First-principles data

compound; system; functional; remark; result
cymene adsorbed on Ru(10-15); cymene: p-cymene; r²SCAN+rVV10//rev-vdW-DF2; the same calculation in rev-vdW-DF2 missed its lab check; "adsorption energy (negative if bound) -3.42 eV; formation energy (against CH4(g) and H2(g)) 6.43 eV"
B2H6 adsorption on Si(100)-2×1 with a single H on each atom of every dimer; undissociated, 0.85 molecules/nm²; r²SCAN+rVV10; not checked against measurements; adsorption energy (negative if bound) -0.18 eV
SiHCl3 adsorbed on fluorinated β-Ga2O3(010) with 2.9 terminal and 8.7 bridging F per nm²; undissociated, 0.73 molecules/nm²; rev-vdW-DF2//r²SCAN+rVV10; "not checked against measurements; the surface is metastable, as it has a lower form; at best metastable, as a reacted form is lower in r2SCAN+rVV10"; adsorption energy (negative if bound) -0.63 eV
SiMe3Cl adsorbed on amorphous SiO2 with 4.1 F per nm²; coverage 0.69 per nm², intact; r²SCAN+rVV10; "not checked against measurements; one small patch, and a learned potential made the glass; the surface is metastable, as it has a lower form"; adsorption energy (negative if bound) -0.53 eV
TiF4 adsorbed on bare Ge(100), with buckled dimers (p(2×2)); coverage 0.78 per nm², intact; HSE06-D3//r²SCAN+rVV10; the same calculation in r2SCAN+rVV10 missed its lab check; adsorption energy (negative if bound) -0.57 eV
RuO4 at the OH-terminated 4H-SiC(0001) surface, one OH per topmost Si; undissociated, 1.02 molecules/nm²; r²SCAN+rVV10; "not checked against measurements; the gap nearly closes, so it's sensitive to the cell and method; an idealized termination"; adsorption energy (negative if bound) -0.40 eV
MeNH2 adsorbed on bare Rh(111); coverage 1.01 per nm², intact; vdW-DF2; the same calculation in r2SCAN+rVV10 missed its lab check; adsorption energy (negative if bound) -1.03 eV
CoCp(CO)2 adsorbed on β-Si3N4(0001) with 6.0 OH and 6.0 NH per nm²; coverage 0.67 per nm², intact; ωB97M-V//r²SCAN+rVV10; "not checked against measurements; the surface is metastable, as it has a lower form"; adsorption energy (negative if bound) -0.69 eV
AlMe3 adsorbed on bare α-Al2O3(0001); coverage 0.73 per nm², intact; HSE06-D3//r²SCAN+rVV10; "not checked against measurements; counts from the monomer, though the vapour can be largely dimers; at best metastable, as a reacted form is lower in r2SCAN+rVV10"; adsorption energy (negative if bound) -4.04 eV
N2H4 adsorbed on chlorinated rutile TiO2(110), with 2.6 terminal Cl and 2.6 bridging Cl per nm²; coverage 0.87 per nm², intact; RPBE-D3//r²SCAN+rVV10; "not checked against measurements; depends on the slab's thickness"; adsorption energy (negative if bound) -1.91 eV
SiMe3(NHSiMe3) adsorbed on bare RuAl(110); undissociated, 1.00 molecules/nm²; r²SCAN+rVV10; "this method missed its lab check; at best metastable, as a reacted form is lower in r2SCAN+rVV10"; adsorption energy (negative if bound) -1.19 eV
Ta((CH3)3CN)(N(CH3)2)3 adsorbed on Al-terminated Al3Ta(110) precovered with 15.1 H per nm²; supercell area of 1.86 nm²; optB88-vdW//rev-vdW-DF2; the same calculation in rev-vdW-DF2 missed its lab check on clean surfaces; adsorption energy (negative if bound) -1.35 eV
SiH2Br2* on W(110); -; optB88-vdW//rev-vdW-DF2; "the same calculation in rev-vdW-DF2 missed its lab check; some starts fell apart, so it may be short-lived"; "adsorption energy (negative if bound) -2.70 eV; formation energy (against HBr(g), SiH4(g) and H2(g)) -4.26 eV"
RuCpEt(CO)2 adsorbed on bare monoclinic WO3(001); undissociated, 0.92 molecules/nm²; RPBE-D3//r²SCAN+rVV10; not checked against measurements; adsorption energy (negative if bound) -0.76 eV
WF6 on the clean bixbyite Y2O3(111) surface; undissociated, 0.52 molecules/nm²; RPBE-D3//r²SCAN+rVV10; not checked against measurements; adsorption energy (negative if bound) -2.38 eV
Ir(acac)(CO)2 adsorbed on Si-terminated IrSi(011) (axes b < a < c) precovered with 6.4 Cl per nm²; 1.57 nm² cell, acac: acetylacetonate; optB88-vdW//rev-vdW-DF2; "the same calculation in rev-vdW-DF2 missed its lab check on clean surfaces; the surface itself rearranges; the layer rearranges into a higher form than its reference, and a lower one may exist"; "adsorption energy (negative if bound) -1.32 eV; change in adsorption energy from the clean surface (positive if weaker) 1.32 eV"
atomic Cl on B-precovered Mo(321) (23.4 B/nm²); supercell area of 1.11 nm²; RPBE//rev-vdW-DF2; "the same calculation in rev-vdW-DF2 missed its lab check on clean surfaces; the surface itself rearranges; the layer rearranges into a lower form than its reference"; "adsorption energy (negative if bound) -2.67 eV; change in adsorption energy from the clean surface (positive if weaker) 1.61 eV"
(CH3)3CNH2 adsorbed on Si-terminated TaSi2(10-12); -; RPBE//rev-vdW-DF2; the same calculation in rev-vdW-DF2 missed its lab check; "adsorption energy (negative if bound) -0.38 eV; formation energy (against CH4(g), NH3(g) and H2(g)) 2.95 eV"
SiMe4 adsorbed on Si0.5Ge0.5(100)-(2×1), with one Cl on each dimer atom; coverage 0.82 per nm², intact; rev-vdW-DF2//r²SCAN+rVV10; "not checked against measurements; one random arrangement of the alloy"; adsorption energy (negative if bound) -0.26 eV
HCN adsorbed on Si-terminated PtSi(011) (axes b < a < c); -; rev-vdW-DF2; this method missed its lab check; "adsorption energy (negative if bound) -1.17 eV; formation energy (against CH4(g), NH3(g) and H2(g)) 2.04 eV"
Co/Si-terminated CoSi(100) with adsorbed CH3CH2CH2CH3; -; r²SCAN+rVV10//rev-vdW-DF2; "the same calculation in rev-vdW-DF2 missed its lab check; the slab's lower magnetic state isn't used"; "adsorption energy (negative if bound) -0.64 eV; formation energy (against CH4(g) and H2(g)) 1.58 eV"
CF4 adsorbed on Ir(111), with a quarter layer of O in fcc hollows (2×2); coverage 0.98 per nm², intact; r²SCAN+rVV10; not checked against measurements; adsorption energy (negative if bound) -0.30 eV
CpH adsorbed on bare CoSi2(111), ending in a Si-Co-Si trilayer; undissociated, 0.91 molecules/nm²; rev-vdW-DF2; not checked against measurements; adsorption energy (negative if bound) -1.27 eV
SiH4 adsorbed on a bare amorphous HfO2 slab; undissociated, 0.84 molecules/nm²; RPBE-D3//r²SCAN+rVV10; "not checked against measurements; one small patch, and a learned potential made the glass; at best metastable, as a reacted form is lower in r2SCAN+rVV10"; adsorption energy (negative if bound) -0.40 eV